bare MgO(100), surface O atom (bonded to 5 Mg, and to Si of the adsorbate; 0.1 Å above the adsorbate-free surface's top heavy atom) beside intact adsorbed trisilylamine, coverage 0.71 per nm² by r2SCAN+rVV10 (remark: at best metastable, as a reacted form is lower) -> shortest bond length O-Mg 2.21 Å, longest bond length O-Mg 2.26 Å, bond length O-Si (to the adsorbate) 1.70 Å